DFT results

Crystal, Space group, System, lab value, Functional, Remark, Electron effective mass [electron masses]
rocksalt MgO, -, uniaxially strained by -0.75% along [110], -, GLLB-SC, -, 0.41
Cd1 Se1 Sn1 Te1, Pmm2, -, -, GLLB-SC, -, 0.31
zincblende CdTe, F4̄3m, -, "electron mass 0.11 m_e (zincblende, 300 K)", WC, -, 0.05
Cl2 Mn1, -, 2D form, -, WC, -, 1.30
SnO2, P63/mmc, -, SnO2 (P42/mnm): electron mass 0.3 m_e (density-of-states), PBE, -, 0.23
delafossite CuTaN₂, -, +0.8% equibiaxial strain in (101̄0), -, GLLB-SC, doubtful, 0.49
Ge1 In2 O7 Si1, Cm, -, -, LDA, -, 0.29
As2 Ga3 P1, P3m1, -, -, PBE, -, 0.03
Ga5 In3 Se8, -, "2D form, biaxially strained in plane by -1%", -, PBE, -, 0.16
Al2 Bi1 O6 Sc1, R3, -, -, r²SCAN+rVV10, -, 0.60
Ca3 F8 Pb1, P4/mmm, strained +1.8% in shear between [110] and [001], -, r2SCAN, -, 1.29
Bi4 Ge1 S8 Sn1, C2/m, -, -, GLLB-SC, -, 0.26
HfZrO4, R-3m, -, -, SCAN, -, 0.93
19H-SiC, P3m1, -1.2% biaxial strain in the (0001) plane, "unstrained SiC (α, P63mc): electron mass 0.6 m_e (averaged effective mass)", PBE, -, 0.40
Ge1 O6 Ti2, C222, -, -, mBJ, doubtful, 2.06
Pb2BiTaS6, C2/m, -, -, LAK, -, 0.33